First-principles data

With GGA-PBEsol, we obtain for Ag2CO3 (space group P21/m) a B0 of 66 GPa. With GGA-PBEsol, we obtain for BaBiClSr (space group Cm) a B0 of 22 GPa.